zinc-blende InP (F-43m), C on P's site next to Sn on In's site, charge 0, C3v symmetry
functional: PBEsol at r²SCAN's lattice
bond length r(C–Sn) at the defect centre (64-site cell, one-point Brillouin-zone sampling): 2.201 Å